First-principles data

We ran ωB97M-V//r2SCAN+rVV10 on the reaction O-H* + O-SiF3* → (O)2SiF2* + HF (later ligand exchange; following O-H* + SiF4 → O-SiF3* + HF; the grafted Si is bonded to one O of the surface) on amorphous SiO₂ with 4.1 OH groups per square nanometer (A = 1.45 nm² per surface cell) (remark: r2SCAN+rVV10 missed its lab check on barriers; a higher saddle may lie on the way; one patch of a glass that a learned potential made) and found that its activation barrier is 1.02 eV and its reverse barrier (from the adsorbed products) is 0.64 eV.